With r2SCAN+U+rVV10, we obtain for WBrCl$_3$ [P-1] a W spin moment magnitude (with SOC) of 1.19 μ_B.
With r2SCAN, we obtain for Ni$_4$SrSi$_4$ [P4$_2$/nmc] a DOS at the Fermi level of 0.36 per eV per atom.
With r2SCAN, we obtain for ordered Zr$_{0.5}$Ti$_{0.5}$Sb$_{0.5}$P$_{0.5}$ [P6$_3$mc] a 400–700 nm absorption cross section per volume of a sphere in water in the small-particle limit of 12 μm²/μm³ and a 700–1350 nm absorption cross section per volume of a sphere in water in the small-particle limit of 5.7 μm²/μm³.
With r2SCAN, we obtain for RhZn5 [Immm] a mean interband ε″ (800–2500 nm) of 23.
Calculations on MoVO$_5$ [P4/n] with HSE06 yield a calculated direct band gap of 3.17 eV. Experimentally, it has an optical gap of 0.9 eV (direct allowed extrapolation, lower of two edges, photoacoustic spectroscopy).
With r2SCAN, we obtain for Li$_3$As$_{11}$ [Cm] a m$_e$* of 0.31 m_0.
With r2SCAN+rVV10 shifted to the HSE06 gap, we obtain for C$_{18}$H$_{22}$CuN$_4$O$_8$S$_2$ [P-1] a principal index of refraction at λ = 589 nm with vibration direction 46° from c of 1.61, a 589 nm refractive index along an indicatrix axis inclined at 29° to b of 1.90 and an index of refraction at 589 nm along a principal axis tilted 37° from a of 1.92.
With r2SCAN+rVV10, we obtain for C$_{26}$H$_{26}$Cl$_4$P$_2$W [P-1] an electron occupation of the 5d subshell per tungsten atom of 4.5, an electron occupation of the 2p subshell per carbon atom of 3.1, an electron occupation of the 3p subshell per phosphorus atom of 2.9, an electron occupation of the 1s subshell per hydrogen atom of 0.7, a VBM-referenced center of mass of the occupied H 1s partial DOS of -6.17 eV and an electron occupation of the 3p subshell per chlorine atom of 5.4.
With r2SCAN, we obtain for Zr2Cr3Fe [C2/m] a zirconium site moment of -0.05 μ_B and an iron site moment of -2.53 μ_B.
Calculations on HfMn$_2$Te$_4$ [C2/m] with r2SCAN+rVV10 yield a spacing between the uppermost valence band and the next one of like spin of 0.00 eV.
With r2SCAN, we obtain for SnZrHfC [P-6m2] a formation energy from the elements of -0.86 eV/atom.
With r2SCAN+rVV10, we obtain for La$_8$P$_3$Te$_4$Se [R-3m] (remark: metallic, and in good metals electrons carry most of the heat) a B/G ratio of 1.79, a P-wave velocity V$_P$ of 4.40 km s⁻¹, a shear wave velocity of 2.49 km s⁻¹, a mean sound speed of 2.77 km s⁻¹, a θ$_D$ of 264 K and a κ$_{min}$ of 0.53 W m-1 K-1.
With r2SCAN+rVV10, we obtain for CdKPS$_4$ [P2$_1$/m] an avg. Bader charge (K) of 0.85 e, an avg. Bader charge (Cd) of 1.07 e, an avg. Bader charge (P) of 1.63 e and an avg. Bader charge (S) of -0.89 e.
With r2SCAN, we obtain for Bi$_2$GdO$_4$Br [P4/mmm] an avg. Bader charge (Gd) of 2.21 e, an avg. Bader charge (Bi) of 1.87 e, an avg. Bader charge (O) of -1.30 e and an avg. Bader charge (Br) of -0.72 e.
With r2SCAN+SOC, we obtain for Sc2W3O12 [Pbcn] a r2SCAN band gap with spin-orbit coupling of 4.60 eV.
Calculations on Na3Hg2IrO6 [C2/m] with r2SCAN yield an Ir spin moment magnitude (with SOC) of 0.75 μ_B.
Calculations on NaMg$_2$Se$_2$O$_7$H [Pnma] with r2SCAN yield an energy above hull (E$_{hull}$) of 0.0 meV atom⁻¹, a cohesive energy E$_c$ of 4.22 eV/atom and a mass density of 3.44 g/cm³.
Calculations on RhPdSr2N2 [Pmmm, #47] with r2SCAN yield an ε$_2$^inter(0.5 eV) of 23, an ε$_2$^inter(0.75 eV) of 8.9, an ε$_2$^inter(1 eV) of 6.0, an ε$_2$^inter(1.25 eV) of 5.1, an ε$_2$^inter(1.5 eV) of 3.6 and an ε$_2$^inter(2 eV) of 3.4.
Calculations on SrThAs2 [R-3m] with r2SCAN+rVV10 yield a m$_e$* in the ab plane of 0.29 m_0 and an electron effective mass along [001] of 0.30 m_0.
Calculations on CuLi$_2$RbSe$_2$ [I4/mmm] with r2SCAN+rVV10 yield an atomic volume of 24.2 Å³/atom.
Calculations on Cu2Fe2Ge4O13 [P21/m] with r2SCAN+U yield a single-crystal elastic constant C46 of 1.6 GPa.
Calculations on Al$_5$Zn [Cm] with r2SCAN yield a PDOS(E$_F$) of zinc 3d orbitals per eV per atom of Zn of 0.016 and a PDOS(E$_F$) of aluminum 3p orbitals per eV per atom of Al of 0.26.
Calculations on IrY$_6$Br$_{10}$ [P-1] with r2SCAN+rVV10 yield an average Bader volume of Y of 16.1 Å^3, an average Bader volume of Ir of 38.6 Å^3 and an average Bader volume of Br of 38.6 Å^3.
With HSE06, we obtain for C18H32CuN2O8P2 [P-1] a calculated direct band gap of 3.75 eV.